formula & symmetry & system & method & a [Å] & c-axis lattice parameter [Å] & mass per unit volume [g/cm^3] & mean NN distance [Å] & shortest Te–neighbor distance in the first coordination shell [Å] & maximum first-shell Te–neighbour separation r_max [Å] \\
\hline
barium tin telluride Ba3Sn2Te7 & I4/mmm & external pressure of 2 GPa & DFT-PBEsol & 5.446 & 27.73 & 6.229 & 2.976 & 2.708 & 3.174 \\